{"compound": "tetragonal Fe3Pd13", "space_group": "P4/mmm, No. 123", "system": "element: N", "method": "r2SCAN", "mean nitrogen binding energy at interstitial sites [eV]": -1.04, "volumetric strain ΔV/V0 due to filling with N [%]": 6.9, "incorporated N content x (atoms/f.u.)": 2, "energy above competing phases after full N insertion [meV/atom]": 129, "unsigned volume change on nitrogen uptake, per atom taken up [Å3]": 8.02}